[the study of doping limits (r2SCAN, against HSE06's band edges)] RbDyTe2 [R-3m]: p-type doping limit above the valence-band top = -0.55 eV, n-type doping limit below the conduction-band bottom = -0.80 eV
[the study of doping limits (r2SCAN, against HSE06's band edges)] NaLi₄Mg₄Zn₅BeAl₅Te₂₀ [I4̄]: p-type doping limit above the valence-band top = 1.14 eV, n-type doping limit below the conduction-band bottom = 1.04 eV, lower doping limit = 1.04 eV
[the study of doping limits (r2SCAN+rVV10, against HSE06's band edges)] Sr₄SiP₄ [P4̄3n]: p-type doping limit above the valence-band top = 0.05 eV, n-type doping limit below the conduction-band bottom = 0.02 eV, higher doping limit = 0.05 eV
[the study of doping limits (r2SCAN+rVV10, against HSE06's band edges)] Cs₂SrO₂ [R3̄m]: p-type doping limit above the valence-band top = 0.57 eV, n-type doping limit below the conduction-band bottom = -0.21 eV, lower doping limit = -0.21 eV
[the study of doping limits (r2SCAN, against HSE06's band edges)] CaB₂C₂ [I4/mcm]: p-type doping limit above the valence-band top = -0.24 eV, n-type doping limit below the conduction-band bottom = -1.97 eV
[the study of doping limits (r2SCAN, against HSE06's band edges)] Li2Ga2SiTe2S4 [I-42d]: p-type doping limit above the valence-band top = 0.95 eV, n-type doping limit below the conduction-band bottom = 1.55 eV, lower doping limit = 0.95 eV
[the study of doping limits (r2SCAN, against HSE06's band edges)] CdIn₃GeN₅ [C222₁]: p-type doping limit above the valence-band top = 2.05 eV, n-type doping limit below the conduction-band bottom = -1.86 eV
[the study of doping limits (r2SCAN+rVV10, against HSE06's band edges)] Ca₈O₇(O₂) [Immm]: p-type doping limit above the valence-band top = -0.29 eV, n-type doping limit below the conduction-band bottom = 3.26 eV
[the study of doping limits (r2SCAN+rVV10, against HSE06's band edges)] BaRh₂Se₄ [Pmmn]: p-type doping limit above the valence-band top = -0.18 eV, n-type doping limit below the conduction-band bottom = 0.57 eV
[the study of doping limits (r2SCAN+rVV10, against HSE06's band edges)] Cs₃In₂AlTe₆ [I4/mcm]: p-type doping limit above the valence-band top = -0.42 eV, n-type doping limit below the conduction-band bottom = 0.09 eV, higher doping limit = 0.09 eV
[the study of doping limits (r2SCAN+rVV10, against HSE06's band edges)] Li3Ga3SiTe4Se4 [P2]: p-type doping limit above the valence-band top = 0.88 eV, n-type doping limit below the conduction-band bottom = 1.14 eV, lower doping limit = 0.88 eV
[the study of doping limits (r2SCAN, against HSE06's band edges)] SiC (silicon carbide) [Pbam]: p-type doping limit above the valence-band top = -0.59 eV, n-type doping limit below the conduction-band bottom = -0.86 eV